Computed values

LaO$_{12}$Y$_7$ (C2/c), Zr substituting for La ($\mathrm{Zr_{La}}$) by hybrid DFT (HSE06) (remark: further charges may be stable) → transition level ε(0/1+) measured from the VBM 4.84 eV, donor ionization energy (0/1+) 0.73 eV, acceptor ionization energy (1-/0) 5.41 eV, transition level ε(1-/0) measured down from the CBM 0.16 eV
andalusite (Al$_2$O$_5$Si), Cl substituting for O ($\mathrm{Cl_{O}}$), on the 4g position, fractional coordinates 0.42, 0.64, 0 by hybrid DFT (HSE06) → transition level ε(1-/1+) measured from the VBM 4.73 eV, transition level ε(1-/1+) measured down from the CBM 2.09 eV
Bi$_2$GaO$_6$Sc (P2$_1$/c), O vacancy ($\mathrm{V_{O}}$), reduced coordinates (0.15, 0.19, 0.45), position 4e by hybrid DFT (HSE06) (remark: further charges may be stable) → transition level ε(2-/2+) measured from the VBM 2.61 eV, transition level ε(2-/2+) measured down from the CBM 1.32 eV
HfZrO4 (Pc), Sr on Hf's site next to Ti on Hf's site, an ordered alloy by DFT (r2SCAN) (remark: the host may rearrange around Sr_Hf–Ti_Hf(0)) → transition level ε(2-/0) measured from the VBM 0.55 eV